We ran r²SCAN on Mg substituting for Ni at the Σ5 (310)[001] symmetric tilt grain boundary in CsCl-type NiAl (1.29 solute atoms per nm²) and found that its closest Mg-Ni approach is 2.32 angstrom, its closest Mg-Al approach is 2.68 angstrom and its grain boundary expansion relative to the clean boundary, measured along the boundary normal is 0.07 angstrom.